Computed values

HSE06-D3//r²SCAN+rVV10 gives Ti(OiPr)4 adsorbed on bare Si0.5Ge0.5(100), with buckled dimers (p(2×2)) (non-dissociative adsorption, θ = 0.41 nm⁻²) (remark: the same calculation in r2SCAN+rVV10 missed its lab check; one random arrangement of the alloy) an adsorption energy, defined as E(adsorbate/surface) − E(surface) − E(free adsorbate) of -2.74 eV.